Calculated properties

DFT-r2SCAN predicts that MgAu$_{3}$In in P2$_{1}$/m, no. 11 has an avg. Im ε$_{inter}$ for λ from 800 to 2500 nm of 42. DFT-r2SCAN predicts that Ag5Bi in Cmmm has an avg. Im ε$_{inter}$ for λ from 800 to 2500 nm of 42.